Simulation summary

HSE gives rhombohedral BiSr<sub>2</sub>I (R-3m) a computed band gap E<sub>g</sub> of 1.59 eV.